Calculated properties

Al4CO2S2 in Cmc21 / DFT-HSE06 / mean nearest-neighbour (NN) distance of sulfur for a coordination number of 3 2.243 Å
AgAlGeS3Se in P1 / DFT-r2SCAN / mean nearest-neighbour (NN) distance of sulfur for a coordination number of 3 2.354 Å
Mo2SSe2Te5W2 in Pm / r2SCAN+rVV10 / mean nearest-neighbour (NN) distance of sulfur for a coordination number of 3 2.422 Å / mean nearest-neighbour (NN) distance of tellurium for a coordination number of 3 2.716 Å
Nb2N2SO in P-1 / DFT-r2SCAN / mean nearest-neighbour (NN) distance of sulfur for a coordination number of 3 2.491 Å
HfPtS5TeZr in Cm / r2SCAN+rVV10 / mean nearest-neighbour (NN) distance of sulfur for a coordination number of 3 2.514 Å / mean nearest-neighbour (NN) distance of tellurium for a coordination number of 3 2.841 Å
GaInS2Te2Zn in P1 / DFT-HSE06 / mean nearest-neighbour (NN) distance of sulfur for a coordination number of 3 2.397 Å
AgCdKS2 in P2/c / DFT-r2SCAN / mean nearest-neighbour (NN) distance of sulfur for a coordination number of 3 2.524 Å
Ga2MgS2Te2 in C2 / DFT-r2SCAN / mean nearest-neighbour (NN) distance of sulfur for a coordination number of 3 2.376 Å
Ga2InS2Se in Cm / r2SCAN+D3(BJ) / mean nearest-neighbour (NN) distance of sulfur for a coordination number of 3 2.411 Å
Au2CdSSe2SiTe in Cm / DFT-HSE06 / mean nearest-neighbour (NN) distance of sulfur for a coordination number of 3 2.317 Å / mean nearest-neighbour (NN) distance of selenium for a coordination number of 3 2.485 Å
W2Mo2Te3S3Se2 in Pm / r2SCAN+rVV10 / mean nearest-neighbour (NN) distance of sulfur for a coordination number of 3 2.404 Å / mean nearest-neighbour (NN) distance of tellurium for a coordination number of 3 2.725 Å
MgAgS2O6 in C2/m / DFT-r2SCAN / mean nearest-neighbour (NN) distance of sulfur for a coordination number of 3 1.498 Å